Calculated properties

Task: estimate the r2SCAN meta-GGA result for interstitial P in Pt (Fm-3m) (most stable site, P next to 6 Pt) (remark: run without spin, though r2SCAN would give the crystal moments).
Answer: Bader charge on P 1.03 e and V_Bader(P) 7.8 Å3

Task: estimate the r2SCAN+rVV10 result for an NbOI2-type monolayer of TiOF2 (relaxed from a polar start) (remark: not checked against measurements; the polar form is unstable; another form is lower than the polar one).
Answer: valence band edge Ev at the zone centre relative to the vacuum above the top surface -8.407 eV and CBM energy at the Γ point referenced to the top-surface vacuum level -5.087 eV

Q: What does r2SCAN meta-GGA give for the recoil ejection of MgF from the surface of MgO(100) with 2 F substituted for each O at 5.7 per nm², from the bare surface (Mg at z_top − 0.16 Å (z_top = highest atom), MgF kicked as one unit along the outward normal with its shared ligands, bonded to the surface via 1 Mg-O, 3 Mg-F and 2 F-Mg, A = 1.41 nm², T = 0 K)?
A: The bond length d_Mg–O to the substrate before the impulse is 1.97 Å, the mean magnesium-fluorine bond length to the surface before the kick is 1.95 Å, the mean fluorine-magnesium bond length to the surface before the kick is 2.08 Å, the Mg-F bond distance internal to the group, pre-kick is 1.94 Å, the net charge of the group from Bader analysis before the impulse is 0.82 e and the QTAIM charge of the kicked Mg atom prior to the kick is 1.69 e.

Task: estimate the harmonic transition-state theory on RPBE//rev-vdW-DF2 result for the reaction cyclo[CH(O)CHCHCHCHCH]* → C6H6* + O* on Ir(100).
Answer: log10(kf/s⁻¹) at 200 °C 10.5, log10(kf/s⁻¹) at 300 °C 11.0, log10(kf/s⁻¹) at 400 °C 11.3 and log10 kb (s⁻¹ per site, unit coverages) at 300 °C -0.5

Task: estimate the r2SCAN-D4/SMD//B3LYP-D4 result for In–O bond cleavage in InF₂(H₂O)-OIn(OH)₂(H₂O) (a cluster model of In₂O₃) by H₂O₂ in aqueous solution with the reagent's O–O bond left intact (3 extra explicit H2O, [etchant] = 1 M, incoming ligand coordinates to the metal first) (remark: this method missed its lab check; a structure keeps a stray imaginary mode; the metal has fewer neighbors than in many solids, so may react far more easily than its film; the metal may hold too few waters; ωB97M-V's barriers on metals are below measured ones; forms with a further bridge, which can be much lower, were left out).
Answer: activation free energy at 25 °C (largest rise from the reactants or any earlier minimum) 42.4 kJ mol⁻¹ and log10 of the per-bond transition state theory rate in s⁻¹ at 25 °C in 1 M etchant 5.4

Q: What does r2SCAN meta-GGA give for germanium interstitial in amorphous ZrB₂ (largest-void insertion with ionic relaxation, mean of the per-site values) (remark: this method missed its lab check; a learned potential made the glass; single hops understate the barrier to diffusion)?
A: The migration barrier of the lowest-energy single hop, relative to its starting site is 1.75 eV and the solution energy at the saddle point of the lowest-barrier hop, relative to bulk Ge is 2.73 eV.

Task: estimate the RPBE//rev-vdW-DF2 result for the reaction MoH2Cp2* → MoHCp2* + H* on Mo(110) precovered with 10.3 CO per nm² (1.75 nm² cell) (remark: an adsorbate's ring lies on the surface, and has nearly left its metal; an adsorbed state may be short-lived; the reactant is unbound in this method, so this means little).
Answer: energy barrier for the surface reaction from the adsorbed initial state 0.59 eV

Task: estimate the HSE06 on r2SCAN geometries result for a Zn atom (bonded to 4 O; 3.63 Å from the defect) at an O vacancy (charge +2; the missing O was bonded to 3 In and 1 Zn; nearest metals In at 2.3 Å, In at 2.4 Å, In at 2.7 Å, Zn at 2.8 Å and Zn at 3.2 Å) in amorphous In-Zn-O with In:Zn = 1:5 (remark: such values missed their lab check; a learned potential made the glass; the sign means little, as η is near 1).
Answer: ⁶⁷Zn quadrupole coupling constant (C_Q) -11.0 MHz

Task: estimate the r2SCAN+rVV10//rev-vdW-DF2 result for the decomposition of cyclo[C(CH₃)(SiCl₂)CHCHCHCH]* to (MeCp)* + SiCl₂* over Sc/Si-terminated ScSi(010) (axis convention c < a < b) (remark: the same calculation in rev-vdW-DF2 missed its lab check; the path may rise further; the barrier may be far too high, as the path may not begin at the reactant's lowest pose; only an estimate, as no saddle converged; further bonds break past the saddle).
Answer: energy barrier for the surface reaction from the adsorbed initial state 0.30 eV

Task: estimate the PBEsol ΔSCF on r2SCAN+rVV10 geometries result for a C atom (bonded to O and 2 C) of intact adsorbed acetylacetone (enol) on clean hexagonal La₂O₃(0001) (surface coverage 0.83 nm⁻²) (remark: its lab check passed, but had no case like this; at best metastable, as a reacted form is lower; a little less sure, as it converged slowly).
Answer: C 1s BE (vs. E_vac of the adsorbate-free surface, one-point calibration to experiment) 290.89 eV

Q: What does r2SCAN+rVV10 give for one Ar atom in vitreous Y₂O₃ (energetically preferred site in one glass model, centered 1.04 Å from the nearest atom of the unperturbed network, closest approach Ar–O at 2.84 Å, guest at rest) (remark: a learned potential made the glass; bonds of the glass change)?
A: The Bader charge on Ar is -0.06 e, the largest single-atom displacement of the glass network is 1.92 Å, the distortion energy of the glass matrix is 0.20 eV and the residual strain energy after gas removal is 0.03 eV.

Q: What does PBE0-D4//rev-vdW-DF2 give for solid C8H18Cl2N2Sb2 (SMILES CC(C)(C)[N]1[Sb]2([Cl])=[Sb]1([Cl])[N]2C(C)(C)C) (molecular crystal, SG P21/c, 12 f.u./primitive cell) (remark: the same calculation in rev-vdW-DF2 missed its lab check on differences between like compounds; the crystal's bond lengths may be wrong, to judge by measurements; the molecule's bonding changes as it leaves the crystal; the crystal's structure is less sure, from a coarse mesh)?
A: The sublimation energy at 0 K without ZPE is 99.9 kJ mol⁻¹, the enthalpy of sublimation at 298 K, estimated as the static sublimation energy minus 2RT is 94.9 kJ mol⁻¹ and the dispersion component (D4) of the static energy of sublimation is 119.6 kJ mol⁻¹.